the gas-phase dissociative ionization e⁻ + SiHF → SiH + F⁺ + 2 e⁻
functional: ωB97M-V//ωB97X-D3(BJ)
remark: not checked against measurements
thermochemical onset at 0 K: 23.65 eV

electron-impact ion-pair formation from gas-phase MoCl<sub>4</sub>I giving MoCl<sub>3</sub>I⁺ and Cl⁻
functional: ωB97M-V//ωB97X-D3(BJ)
remark: not checked against measurements
thermochemical onset at 0 K: 6.85 eV

gas-phase dissociative electron attachment e⁻ + Si(O)Me2 → SiMe2 + O⁻
functional: B2GP-PLYP-D3(BJ)//ωB97X-D3(BJ)
remark: not checked against measurements
thermochemical onset at 0 K: 5.23 eV

gas-phase dissociative electron attachment e⁻ + i-C3F7I → CF3CICF3 + F⁻, parent molecule: heptafluoro-2-iodopropane
functional: B2GP-PLYP-D3(BJ)//ωB97X-D3(BJ)
remark: not checked against measurements
thermochemical onset at 0 K: 0.96 eV

the gas-phase dissociative electron attachment e⁻ + SiPh(OMe)2 → SiPh(OMe) + OCH3⁻
functional: PBE0-D3(BJ)//ωB97X-D3(BJ)
remark: not checked against measurements
thermochemical onset at 0 K: 1.82 eV

electron-attachment-induced fragmentation of vapor-phase HNCO into NCO⁻ and neutral H, parent molecule: isocyanic acid
functional: r2SCAN-D4//ωB97X-D3(BJ)
remark: not checked against measurements
thermochemical onset at 0 K: 1.26 eV

gas-phase ion-pair formation e⁻ + GaMe(nPr) → Ga(nPr)⁺ + CH3⁻ + e⁻
functional: B2GP-PLYP-D3(BJ)//ωB97X-D3(BJ)
remark: not checked against measurements
thermochemical onset at 0 K: 8.71 eV

gas-phase ion-pair formation e⁻ + P(OEt)2 → P(OEt)⁻ + OEt⁺ (rearranged) + e⁻
functional: B2GP-PLYP-D3(BJ)//ωB97X-D3(BJ)
remark: not checked against measurements
thermochemical onset at 0 K: 9.26 eV

gas-phase ion-pair formation e⁻ + PCl2(NEt2) → PCl(NEt2)⁺ + Cl⁻ + e⁻
functional: r2SCAN-D4//ωB97X-D3(BJ)
remark: not checked against measurements
thermochemical onset at 0 K: 6.35 eV

gas-phase electron-impact dissociative ionization SbO(OH) + e⁻ → OH⁺ + SbO + 2e⁻
functional: CCSD(T)//ωB97X-D3(BJ)
remark: not checked against measurements
thermochemical onset at 0 K: 16.62 eV

the gas-phase dissociative ionization e⁻ + Rh(NH2)2 → Rh(NH2)⁺ + NH2 + 2 e⁻
functional: r2SCAN-D4//ωB97X-D3(BJ)
remark: not checked against measurements
thermochemical onset at 0 K: 10.33 eV

gas-phase dissociative ionization e⁻ + BH2Ph → BHPh⁺ + H + 2 e⁻
functional: PBE0-D3(BJ)//ωB97X-D3(BJ)
remark: not checked against measurements
thermochemical onset at 0 K: 10.86 eV

gas-phase dissociative electron attachment e⁻ + TaCl4(OEt) → TaCl4 + OEt⁻
functional: ωB97M-V//ωB97X-D3(BJ)
remark: not checked against measurements
thermochemical onset at 0 K: 2.43 eV

gas-phase dissociative ionization e⁻ + CH2=C=CH2 → CH2C≡CH + H⁺ + 2 e⁻, parent molecule: allene
functional: B2GP-PLYP-D3(BJ)//ωB97X-D3(BJ)
remark: this method's mean absolute error is over its lab check's limit
thermochemical onset at 0 K: 17.34 eV

gas-phase dissociative ionization e⁻ + SeCl(NEtMe) → Se(NEtMe) + Cl⁺ + 2 e⁻
functional: B2GP-PLYP-D3(BJ)//ωB97X-D3(BJ)
remark: not checked against measurements
thermochemical onset at 0 K: 15.36 eV

the gas-phase dissociative electron attachment e⁻ + LiBr → Li⁻ + Br
functional: PBE0-D3(BJ)//ωB97X-D3(BJ)
remark: not checked against measurements
thermochemical onset at 0 K: 3.57 eV

gas-phase dissociative ionization e⁻ + AlMe(OH) → Al(OH) + CH3⁺ + 2 e⁻
functional: r2SCAN-D4//ωB97X-D3(BJ)
remark: not checked against measurements
thermochemical onset at 0 K: 11.68 eV

gas-phase reaction e + PH<sub>2</sub>Br → PHBr + H⁺ + 2e
functional: B2GP-PLYP-D3(BJ)//ωB97X-D3(BJ)
remark: not checked against measurements
thermochemical onset at 0 K: 16.74 eV

the gas-phase dissociative electron attachment e⁻ + GeHI2 → GeHI⁻ + I
functional: CCSD(T)//ωB97X-D3(BJ)
remark: not checked against measurements
thermochemical onset at 0 K: -0.20 eV

gas-phase electron-impact dissociative ionization e + HfCl<sub>3</sub>I → HfCl<sub>2</sub>I⁺ + Cl + 2e
functional: ωB97M-V//ωB97X-D3(BJ)
remark: not checked against measurements
thermochemical onset at 0 K: 12.85 eV

gas-phase dissociative ionization e⁻ + ZnEtI → ZnEt + I⁺ + 2 e⁻
functional: B2GP-PLYP-D3(BJ)//ωB97X-D3(BJ)
remark: not checked against measurements
thermochemical onset at 0 K: 13.68 eV

gas-phase dissociative electron attachment e⁻ + SnMe3(OPh) → SnMe2(OPh)⁻ + CH3
functional: PBE0-D3(BJ)//ωB97X-D3(BJ)
remark: not checked against measurements
thermochemical onset at 0 K: 0.55 eV

gas-phase electron-impact dissociative ionization e + AuF<sub>2</sub> → AuF⁺ + F + 2e
functional: ωB97M-V//ωB97X-D3(BJ)
remark: not checked against measurements
thermochemical onset at 0 K: 13.75 eV

the gas-phase dissociative electron attachment e⁻ + GaCl2(OH2) → GaCl(OH2) + Cl⁻
functional: ωB97M-V//ωB97X-D3(BJ)
remark: not checked against measurements
thermochemical onset at 0 K: -1.32 eV